crystal; space group; method; result
RhIrB2; P-6m2; r²SCAN, quasi-harmonic to first order; "direction-averaged linear expansion coefficient αL(300 K) computed with the r2SCAN functional 7.8 ×10⁻⁶ K⁻¹; average linear thermal expansion coefficient from 300 to 1000 K calculated with r2SCAN 9.0 ×10⁻⁶ K⁻¹; r2SCAN Grüneisen parameter γ at room temperature 2.14; (∂P/∂T)_V at room temperature (r2SCAN) 6.92 MPa/K"
LaBaOF3; P4/nmm, tetragonal; r²SCAN, quasi-harmonic to first order; "direction-averaged linear expansion coefficient αL(300 K) computed with the r2SCAN functional 15.9 ×10⁻⁶ K⁻¹; average linear thermal expansion coefficient from 300 to 1000 K calculated with r2SCAN 16.9 ×10⁻⁶ K⁻¹; r2SCAN Grüneisen parameter γ at room temperature 1.91; (∂P/∂T)_V at room temperature (r2SCAN) 4.00 MPa/K"
takedaite (Ca3B2O6); -; r²SCAN, quasi-harmonic to first order; "direction-averaged linear expansion coefficient αL(300 K) computed with the r2SCAN functional 16.0 ×10⁻⁶ K⁻¹; average linear thermal expansion coefficient from 300 to 1000 K calculated with r2SCAN 17.6 ×10⁻⁶ K⁻¹; r2SCAN Grüneisen parameter γ at room temperature 1.64; (∂P/∂T)_V at room temperature (r2SCAN) 3.96 MPa/K"
Al16Sb15Te; I-43m; r²SCAN, quasi-harmonic to first order; "direction-averaged linear expansion coefficient αL(300 K) computed with the r2SCAN functional 5.4 ×10⁻⁶ K⁻¹; average linear thermal expansion coefficient from 300 to 1000 K calculated with r2SCAN 6.2 ×10⁻⁶ K⁻¹; r2SCAN Grüneisen parameter γ at room temperature 0.65; (∂P/∂T)_V at room temperature (r2SCAN) 0.84 MPa/K"
Be4SiO6; C222, orthorhombic; r²SCAN, quasi-harmonic to first order; "direction-averaged linear expansion coefficient αL(300 K) computed with the r2SCAN functional 4.8 ×10⁻⁶ K⁻¹; average linear thermal expansion coefficient from 300 to 1000 K calculated with r2SCAN 7.7 ×10⁻⁶ K⁻¹; r2SCAN Grüneisen parameter γ at room temperature 0.90; (∂P/∂T)_V at room temperature (r2SCAN) 2.51 MPa/K"
BaRbSb; P63/mmc, hexagonal; r²SCAN, quasi-harmonic to first order; "direction-averaged linear expansion coefficient αL(300 K) computed with the r2SCAN functional 23.8 ×10⁻⁶ K⁻¹; r2SCAN Grüneisen parameter γ at room temperature 1.63; (∂P/∂T)_V at room temperature (r2SCAN) 1.64 MPa/K"
ZnLi4P2; R3m, rhombohedral; r²SCAN+rVV10, quasi-harmonic to first order; "direction-averaged linear expansion coefficient αL(300 K) computed with the r2SCAN functional 26.4 ×10⁻⁶ K⁻¹; r2SCAN Grüneisen parameter γ at room temperature 1.67; (∂P/∂T)_V at room temperature (r2SCAN) 4.11 MPa/K"
Hf2B2N; R-3m; r²SCAN, quasi-harmonic to first order; "direction-averaged linear expansion coefficient αL(300 K) computed with the r2SCAN functional 5.7 ×10⁻⁶ K⁻¹; average linear thermal expansion coefficient from 300 to 1000 K calculated with r2SCAN 7.1 ×10⁻⁶ K⁻¹; r2SCAN Grüneisen parameter γ at room temperature 1.59; (∂P/∂T)_V at room temperature (r2SCAN) 4.43 MPa/K; linear thermal expansion coefficient along the a axis at room temperature (r2SCAN) 5.5 ×10⁻⁶ K⁻¹; linear thermal expansion coefficient along the b axis at room temperature (r2SCAN) 5.5 ×10⁻⁶ K⁻¹"
Be6Ge2SiO12; P-1, triclinic; r²SCAN, quasi-harmonic to first order; "direction-averaged linear expansion coefficient αL(300 K) computed with the r2SCAN functional 3.1 ×10⁻⁶ K⁻¹; average linear thermal expansion coefficient from 300 to 1000 K calculated with r2SCAN 5.6 ×10⁻⁶ K⁻¹; r2SCAN Grüneisen parameter γ at room temperature 0.62; (∂P/∂T)_V at room temperature (r2SCAN) 1.61 MPa/K"
Si7C; P-43m, cubic; r²SCAN, quasi-harmonic to first order; "direction-averaged linear expansion coefficient αL(300 K) computed with the r2SCAN functional 3.3 ×10⁻⁶ K⁻¹; average linear thermal expansion coefficient from 300 to 1000 K calculated with r2SCAN 4.6 ×10⁻⁶ K⁻¹; r2SCAN Grüneisen parameter γ at room temperature 0.60; (∂P/∂T)_V at room temperature (r2SCAN) 1.09 MPa/K"
Ag2NdGe2; I4/mmm, tetragonal; r²SCAN, quasi-harmonic to first order; "direction-averaged linear expansion coefficient αL(300 K) computed with the r2SCAN functional 16.0 ×10⁻⁶ K⁻¹; average linear thermal expansion coefficient from 300 to 1000 K calculated with r2SCAN 16.4 ×10⁻⁶ K⁻¹; r2SCAN Grüneisen parameter γ at room temperature 2.16; (∂P/∂T)_V at room temperature (r2SCAN) 4.28 MPa/K"
Al2NiMn; Pmma, orthorhombic; r²SCAN, quasi-harmonic to first order; "direction-averaged linear expansion coefficient αL(300 K) computed with the r2SCAN functional 12.4 ×10⁻⁶ K⁻¹; average linear thermal expansion coefficient from 300 to 1000 K calculated with r2SCAN 13.4 ×10⁻⁶ K⁻¹; r2SCAN Grüneisen parameter γ at room temperature 1.47; (∂P/∂T)_V at room temperature (r2SCAN) 4.27 MPa/K"
CaNiO3; Cmcm; r²SCAN, quasi-harmonic to first order; "direction-averaged linear expansion coefficient αL(300 K) computed with the r2SCAN functional 8.3 ×10⁻⁶ K⁻¹; average linear thermal expansion coefficient from 300 to 1000 K calculated with r2SCAN 10.2 ×10⁻⁶ K⁻¹; r2SCAN Grüneisen parameter γ at room temperature 1.37; (∂P/∂T)_V at room temperature (r2SCAN) 4.22 MPa/K"
Be2GeO4; I-42d, tetragonal; r²SCAN, quasi-harmonic to first order; "direction-averaged linear expansion coefficient αL(300 K) computed with the r2SCAN functional 4.1 ×10⁻⁶ K⁻¹; average linear thermal expansion coefficient from 300 to 1000 K calculated with r2SCAN 6.6 ×10⁻⁶ K⁻¹; r2SCAN Grüneisen parameter γ at room temperature 0.77; (∂P/∂T)_V at room temperature (r2SCAN) 2.19 MPa/K"
LuYCo4; Immm; r²SCAN, quasi-harmonic to first order; "direction-averaged linear expansion coefficient αL(300 K) computed with the r2SCAN functional 9.1 ×10⁻⁶ K⁻¹; average linear thermal expansion coefficient from 300 to 1000 K calculated with r2SCAN 9.5 ×10⁻⁶ K⁻¹; r2SCAN Grüneisen parameter γ at room temperature 1.25; (∂P/∂T)_V at room temperature (r2SCAN) 2.87 MPa/K"
Sc2InS4; Fd-3m; r²SCAN, quasi-harmonic to first order; "direction-averaged linear expansion coefficient αL(300 K) computed with the r2SCAN functional 14.9 ×10⁻⁶ K⁻¹; average linear thermal expansion coefficient from 300 to 1000 K calculated with r2SCAN 15.9 ×10⁻⁶ K⁻¹; r2SCAN Grüneisen parameter γ at room temperature 1.57; (∂P/∂T)_V at room temperature (r2SCAN) 2.65 MPa/K"